Calculated properties

With PBEsol, we obtain for Pb$_4$CdSTe$_4$ (R$\bar{3}$m) a hole mass (harmonic mean over directions) of 0.196 m_e, a shear modulus (Hill average) of 21.00 GPa, a Young's modulus (Hill average) of 55.20 GPa, an elastic constant C11 of 76.72 GPa and an elastic constant C12 of 34.28 GPa.
With r2SCAN+D3(BJ), we obtain for CaCu$_2$SiS$_4$ (I$\bar{4}$2m) (+1.6% axial strain in the [100] direction) a volume of 19.1 Å³/atom.
Calculations on CoAl$_2$ (Fm$\bar{3}$m) with HISS (remark: without LO-TO splitting) yield a highest zone-center phonon frequency of 341 cm-1.
With PET-OMat-S (machine-learned potential), we obtain for L12 Mn$_3$Ge (Pm$\bar{3}$m) (under biaxial strain of +1% in the (001) plane) (remark: without LO-TO splitting) a highest zone-center phonon frequency of 305 cm-1.